DFT results

According to vdW-DF3-opt1, Te substituting for As (site 2 of 6) in In6GaAs6Sb (Cm) (1 in 18) (remark: doubtful) has a substitution energy of 0.03 eV.

At the DFT (r2SCAN) level, the neutral point defect Oᵢ in InGa₂P₃ (P2) (24-atom cell, from the pure elements) shows a defect formation enthalpy ΔHf of -1.40 eV.